In-Ga-O in the amorphous phase (In:Ga at. ratio 2:1), In atom (bonded to 4 O; to 5 O without the defect; 2.23 Å from the defect) at an O vacancy with one H 4.3 Å away (charge -1; as H on metal; the missing O was bonded to 2 In and 1 Ga; the metals nearest to the vacant site are In at 1.8 Å, In at 2.0 Å, In at 2.2 Å, In at 2.3 Å and In at 3.8 Å) by LAK on r2SCAN geometries (remark: such values missed their lab check, which had only other elements; a learned potential made the glass; it may ionize in a larger cell; metals trap two of the electrons, and in HSE06 such forms are almost never as stable as charge +1) => nuclear quadrupole interaction constant C_Q(¹¹⁵In) 235 MHz